Simulation summary

With r2SCAN + SOC, we obtain for conduction-band electrons in ZnS [P6_3mc] a Seebeck coefficient at 300 K and a carrier concentration of 1e+18 cm⁻³ of -296 μV K⁻¹, a Seebeck coefficient at 300 K and a carrier concentration of 1e+19 cm⁻³ of -119 μV K⁻¹ and a Seebeck coefficient at 300 K and a carrier concentration of 1e+20 cm⁻³ of -32 μV K⁻¹.
Calculations on free holes in Cs2ZrSe3 [Cmcm] with r2SCAN + SOC yield a Seebeck coefficient at 300 K and a carrier concentration of 1e+18 cm⁻³ of 569 μV K⁻¹, a Seebeck coefficient at 300 K and a carrier concentration of 1e+19 cm⁻³ of 373 μV K⁻¹, a Seebeck coefficient at 300 K and a carrier concentration of 1e+20 cm⁻³ of 188 μV K⁻¹ and a Seebeck coefficient at 300 K and a carrier concentration of 1e+21 cm⁻³ of 47 μV K⁻¹.
Calculations on conduction-band electrons in Zn3GaB6PO12 [R3m] with r2SCAN + SOC yield a Seebeck coefficient at 300 K and a carrier concentration of 1e+18 cm⁻³ of -425 μV K⁻¹, a Seebeck coefficient at 300 K and a carrier concentration of 1e+19 cm⁻³ of -233 μV K⁻¹, a Seebeck coefficient at 300 K and a carrier concentration of 1e+20 cm⁻³ of -82 μV K⁻¹ and a Seebeck coefficient at 300 K and a carrier concentration of 1e+21 cm⁻³ of -35 μV K⁻¹.
Calculations on free holes in stillwellite-type BaBPO5 with HSE06 + SOC yield a Seebeck coefficient at 300 K and a carrier concentration of 1e+18 cm⁻³ of 609 μV K⁻¹, a Seebeck coefficient at 300 K and a carrier concentration of 1e+19 cm⁻³ of 412 μV K⁻¹, a Seebeck coefficient at 300 K and a carrier concentration of 1e+20 cm⁻³ of 225 μV K⁻¹ and a Seebeck coefficient at 300 K and a carrier concentration of 1e+21 cm⁻³ of 78 μV K⁻¹.
With r2SCAN + SOC, we obtain for free holes in Ca3InP3 [Pnma] a Seebeck coefficient at 300 K and a carrier concentration of 1e+18 cm⁻³ of 454 μV K⁻¹, a Seebeck coefficient at 300 K and a carrier concentration of 1e+19 cm⁻³ of 265 μV K⁻¹, a Seebeck coefficient at 300 K and a carrier concentration of 1e+20 cm⁻³ of 118 μV K⁻¹ and a Seebeck coefficient at 300 K and a carrier concentration of 1e+21 cm⁻³ of 26 μV K⁻¹.
With r2SCAN + SOC, we obtain for electrons in GeO [Pbcm] a Seebeck coefficient at 300 K and a carrier concentration of 1e+18 cm⁻³ of -530 μV K⁻¹, a Seebeck coefficient at 300 K and a carrier concentration of 1e+19 cm⁻³ of -333 μV K⁻¹, a Seebeck coefficient at 300 K and a carrier concentration of 1e+20 cm⁻³ of -152 μV K⁻¹ and a Seebeck coefficient at 300 K and a carrier concentration of 1e+21 cm⁻³ of -47 μV K⁻¹.
Calculations on free holes in K2SnCl6 [P2_1/c] with r2SCAN + SOC yield a Seebeck coefficient at 300 K and a carrier concentration of 1e+18 cm⁻³ of 733 μV K⁻¹, a Seebeck coefficient at 300 K and a carrier concentration of 1e+19 cm⁻³ of 535 μV K⁻¹, a Seebeck coefficient at 300 K and a carrier concentration of 1e+20 cm⁻³ of 337 μV K⁻¹ and a Seebeck coefficient at 300 K and a carrier concentration of 1e+21 cm⁻³ of 145 μV K⁻¹.
With HSE06 + SOC, we obtain for conduction-band electrons in Ba2InO3Br [P4/nmm] a Seebeck coefficient at 300 K and a carrier concentration of 1e+18 cm⁻³ of -365 μV K⁻¹, a Seebeck coefficient at 300 K and a carrier concentration of 1e+19 cm⁻³ of -179 μV K⁻¹ and a Seebeck coefficient at 300 K and a carrier concentration of 1e+20 cm⁻³ of -54 μV K⁻¹.